First-principles data

| crystal | symmetry | method | result |
|---|---|---|---|
| rhombohedral Ni<sub>3</sub>Co<sub>3</sub>S<sub>8</sub> | R-3m | r²SCAN | field gradient Vzz (Co) -3.20 ×10²¹ V/m²; field gradient's asymmetry (Co) 0.16; quadrupole coupling size (Co) 32.5 MHz; highest NQR line (Co) 6.95 MHz |
| MnCo | Imma | r²SCAN | field gradient Vzz (Mn) -1.57 ×10²¹ V/m²; field gradient's asymmetry (Mn) 0.41; quadrupole coupling size (Mn) 12.6 MHz; highest NQR line (Mn) 3.66 MHz; field gradient Vzz (Co) 2.85 ×10²¹ V/m²; field gradient's asymmetry (Co) 0.54 |
| Ag6Zn6Ga | P6/mmm | r²SCAN | field gradient Vzz (Zn) -3.30 ×10²¹ V/m²; field gradient's asymmetry (Zn) 0.07; quadrupole coupling size (Zn) 9.74 MHz; highest NQR line (Zn) 2.92 MHz; field gradient Vzz (Ga) 7.01 ×10²¹ V/m²; field gradient's asymmetry (Ga) 0.00 |
| Sc6ZrSe8 | Fm-3m | r²SCAN | field gradient Vzz (Sc) -0.76 ×10²¹ V/m²; field gradient's asymmetry (Sc) 0.33; quadrupole coupling size (Sc) 4.03 MHz; highest NQR line (Sc) 0.855 MHz |